Compound & Symmetry & Case & Theory & Remark & Result \\
\hline
α-Al₂O₃ & - & interstitial nickel, net magnetization 1 μB (q = +1), 0 μB (q = 0) & DD-r²SCAN & one vibration describes it poorly; the carrier changes its orbital on the way; such barriers missed their lab check, and real ones can be far lower & Marcus capture barrier (electron capture at charge +1) 0.00 eV \\
monoclinic HfO₂ & - & sulfur-hydrogen pair (S_O–Hᵢ), O site with 3 Hf ligands, mean bond length 2.08 Å, net spin moment 1 μB when the charge is 0 and 0 μB when it is -1 & DD-r²SCAN & one charge is never the lowest (negative U); the host also self-traps holes; such barriers missed their lab check, and real ones can be far lower & Marcus capture barrier (hole capture at charge -1) 0.31 eV \\
cubic O₃Y₂ & No. 206 & bismuth on the yttrium site, Y site in a shell of 6 O, mean radius 2.28 Å, charge states -1 and -2 with net moments of 1 μB and 0 μB respectively, the -2 state being metastable & hybrid DFT (HSE06) & one charge is never the lowest (negative U); the host also self-traps holes; such barriers missed their lab check, and real ones can be far lower & Marcus capture barrier (hole capture at charge -2) 2.16 eV \\
zinc blende AsGa & No. 216 & gallium-on-arsenic antisite defect, net magnetization 3 μB (q = +1), 2 μB (q = 0) & DD-r²SCAN & the spin is unsure; such barriers missed their lab check, and real ones can be far lower & Marcus capture barrier (electron capture at charge +1) 1.11 eV; classical capture barrier from the configuration-coordinate curves (hole capture at charge 0) 0.02 eV; Marcus capture barrier (hole capture at charge 0) 0.02 eV \\
β-Ga₂O₃ & No. 12 & carbon-hydrogen pair (C_O–Hᵢ), O site in a shell of 3 Ga, mean radius 1.91 Å, charge states +1 and 0 with net moments of 0 μB and 1 μB respectively, the +1 state being metastable & DD-r²SCAN & a lower electronic state was found; one charge is never the lowest (negative U); one vibration describes it poorly; other motions may carry the capture; the host also self-traps holes; from an extrapolated curve; such barriers missed their lab check, and real ones can be far lower & Marcus capture barrier (hole capture at charge 0) 0.00 eV \\
rhombohedral LaAlO3 & R-3c & Mn on Al's site, net spin 3 μB at charge +1 and 4 μB at charge 0 & DD-r²SCAN & the carrier changes its orbital on the way; such barriers missed their lab check, and real ones can be far lower & Marcus capture barrier (electron capture at charge +1) 0.66 eV; classical capture barrier from the configuration-coordinate curves (hole capture at charge 0) 0.53 eV; Marcus capture barrier (hole capture at charge 0) 0.37 eV \\
monoclinic O₂Zr & - & palladium on the zirconium site, net magnetization 0 μB (q = 0), 1 μB (q = -1) & DD-r²SCAN & such barriers missed their lab check, and real ones can be far lower & Marcus capture barrier (electron capture at charge 0) 1.00 eV \\
4H-SiC & P63mc & Be on Si's site next to Cl on C's site, on the hexagonal site of C and the quasi-cubic site of Si, net spin 0 μB at charge +1 and 1 μB at charge 0, in a metastable form at charge +1 & DFT (r2SCAN) & depends on the cell's size; the carrier changes its orbital on the way; such barriers missed their lab check, and real ones can be far lower & Marcus capture barrier (electron capture at charge +1) 0.00 eV; classical capture barrier from the configuration-coordinate curves (hole capture at charge 0) 1.00 eV; Marcus capture barrier (hole capture at charge 0) 0.99 eV \\
bixbyite In₂O₃ & - & palladium on the indium site, In site with 6 O ligands, mean bond length 2.18 Å, net spin moment 0 μB when the charge is +1 and 1 μB when it is 0 & DFT (r2SCAN) & one charge would lose its carrier to a band; the host also self-traps holes; from an extrapolated curve; such barriers missed their lab check, and real ones can be far lower & Marcus capture barrier (hole capture at charge 0) 0.14 eV \\
2H-AlN & - & aluminum–nitrogen divacancy (Va_Al–Va_N), net magnetization 0 μB (q = +2), 1 μB (q = +1) & DD-r²SCAN & the spin is unsure; may be a broken-symmetry spin state; the carrier changes its orbital on the way; such barriers missed their lab check, and real ones can be far lower & Marcus capture barrier (hole capture at charge +1) 0.28 eV \\
diamond cubic Si & No. 227 & bismuth-platinum pair (Bi_Si–Pt_Si), M_tot = 1 μ_B at q = 0, M_tot = 0 μ_B at q = -1, metastable state at q = -1 & hybrid DFT (HSE06) & the spin is unsure; such barriers missed their lab check, and real ones can be far lower & Marcus capture barrier (electron capture at charge 0) 0.12 eV; Marcus capture barrier (hole capture at charge -1) 2.10 eV \\
Cu2O & Pn-3m & interstitial H, net spin 1 μB at charge 0 and 0 μB at charge -1, in a metastable form at charge 0 & hybrid DFT (HSE06) & one vibration describes it poorly; such barriers missed their lab check, and real ones can be far lower & Marcus capture barrier (electron capture at charge 0) 0.41 eV; Marcus capture barrier (hole capture at charge -1) 0.34 eV \\
HfO₄Zr & No. 7 & nitrogen on the oxygen site, O site, CN = 2 Hf + 1 Zr, ⟨d⟩ = 2.11 Å, M = 1 μB (q = 0) and 0 μB (q = -1), metastable geometry for q = -1 & DD-r²SCAN & one charge is never the lowest (negative U); the host also self-traps holes; such barriers missed their lab check, and real ones can be far lower & Marcus capture barrier (hole capture at charge -1) 0.42 eV \\
rutile GeO₂ & - & scandium on the germanium site, net magnetization 1 μB (q = 0), 0 μB (q = -1) & DD-r²SCAN & the carrier changes its orbital on the way; from an extrapolated curve; such barriers missed their lab check, and real ones can be far lower & Marcus capture barrier (electron capture at charge 0) 1.31 eV; classical capture barrier from the configuration-coordinate curves (hole capture at charge -1) 0.03 eV; Marcus capture barrier (hole capture at charge -1) 0.04 eV \\
GaInO₄Zn & No. 10 & lithium-fluorine pair (Li_Zn–Fᵢ), no cation disorder, net spin moment per supercell 2 μB in charge state 0 and 1 μB in charge state -1 & HISS & the same atoms are lower as another defect; such barriers missed their lab check, and real ones can be far lower & Marcus capture barrier (electron capture at charge 0) 0.19 eV; Marcus capture barrier (hole capture at charge -1) 0.00 eV \\
α-Ge & - & boron-sulfur pair (B_Ge–S_Ge), net magnetization 0 μB (q = +1), 1 μB (q = 0) & HISS & other motions may carry the capture; the carrier moves to other atoms on the way, and a lower barrier may exist; such barriers missed their lab check, and real ones can be far lower & Marcus capture barrier (electron capture at charge +1) 0.07 eV \\